Computed values

An In atom (bonded to 5 O at 2.05 to 2.23 Å) in a-InGaZnO4 at a low density of 5.24 g/cm³ (quenched structure 8, no defects) was studied in DFT-r2SCAN (remark: such values missed their lab check, which had only other elements; a learned potential made the glass), where its ¹¹⁵In quadrupolar coupling constant C_Q equals 243 MHz and its asymmetry parameter of the nuclear quadrupole interaction equals 0.77.